non-crystalline InGaZnO₄, Zn atom (bonded to 4 O; to 5 O without the defect; 3.73 Å from the defect) at interstitial H (charge +1; as a hydroxyl; nearest metals Ga at 2.3 Å, In at 2.7 Å, In at 2.8 Å, Ga at 2.8 Å and In at 3.0 Å); r2SCAN (remark: not checked against measurements; a learned potential made the glass; without the cell's charged background, about 0.2 eV higher per unit of positive charge; with the core hole its sign may differ); initial-state contribution to the Zn 1s binding energy shift from the average over Zn atoms in the defect-free film -0.07 eV; initial-state Zn 1s core-level binding energy shift relative to the same atom in the defect-free structure 0.21 eV